crystal	space group	case	method	remark	result
SiH(NMe2)3 adsorbed on bare amorphous InGaZnO4	-	coverage 0.86 per nm², intact	RPBE-D3//r²SCAN+rVV10	not checked against measurements; one small patch, and a learned potential made the glass; at best metastable, as a reacted form is lower in r2SCAN+rVV10; a bond of the surface opens	adsorption energy E_ads (negative = exothermic) -2.22 eV
alpha-quartz silicon dioxide	P3_221	point defect P_O	hybrid DFT (HSE06)	not checked against measurements	emission FWHM at 300 K for hole capture in charge state -1 0.75 eV